Computed values

monoclinic Al$_{4}$GaP$_{2}$As$_{3}$ [Cm, No. 8] was studied in r²SCAN+D3(BJ) (remark: doubtful: it includes the strain energy of another functional's geometry), where its mixing energy relative to Al$_{5}$P$_{2}$As$_{3}$ and Ga$_{5}$P$_{2}$As$_{3}$ in the Imm2 structure equals -0.381 meV atom⁻¹.
Within WC, monoclinic Al$_{2}$Ga$_{3}$P$_{2}$As$_{3}$ [Cm, No. 8] (remark: doubtful: it includes the strain energy of another functional's geometry) is found to have a mixing energy relative to Al$_{5}$P$_{2}$As$_{3}$ and Ga$_{5}$P$_{2}$As$_{3}$ in the Imm2 structure of -0.207 meV atom⁻¹.